Crystal & System & Theory & Remark & O 1s core-level binding energy (CLBE, from the surface's pre-adsorption vacuum level, aligned to one measured peak) [eV] & O 1s binding energy shift relative to the substrate peak [eV] \\
\hline
hydroxylated monoclinic HfO2(-111), with 2.3 terminal OH and 2.3 bridging OH per nm² & O atom (in C8H18HfO2; bonded to C and Hf) of the adsorbed product of the step O-H* + O-Hf(OtBu)3* → (O)2Hf(OtBu)2* + tBuOH (earlier: Hf(OtBu)4 binds at O-H and loses OtBu as tBuOH), coverage 0.76 per nm² & HSE06 ΔSCF on r²SCAN+rVV10 geometries & its lab check passed, but had no case like this; the product may have lower forms & 536.03 & 0.84 \\